crystal & symmetry & case & theory & AMSET electron mobility along the second-best axis at 900 K [cm² V⁻¹ s⁻¹] & polar optical phonon (POP) fraction of intrinsic electron scattering at 900 K [%] & electron POP scattering rate at 900 K (undoped crystal) [per ps] & AMSET carrier mobility at an n-type doping level of 10¹⁹ cm⁻³ and T = 900 K [cm² V⁻¹ s⁻¹] & electrical conductivity at an electron concentration of 10¹⁹ cm⁻³ and 900 K (AMSET) [S/cm] & peak n-type thermoelectric power factor S²σ at 900 K along the most favorable axis, from AMSET [μW/(cm K²)] \\
\hline
SnWO4 & Pnna & temperature: 900, carriers: electrons, doping: 19 & DFT (r2SCAN) & 1 & 89 & 833.5 & 1 & 2 & 5.7 \\